Experiment gives SiC (phase not stated) a mean surface energy of 2.8 J/m² (ceramic). Calculations on 2H-silicon carbide (21-30) (space group P6₃mc) with r²SCAN yield a surface energy per unit area of 2.83 J/m^2.
Calculations on cubic SnCuRhZr (space group F-43m) with r²SCAN+rVV10 yield a crystal density of 9.43 g/cc, an energy relative to competing phases of 56 meV per atom and a crystal binding energy relative to isolated atoms of 5.44 eV/atom.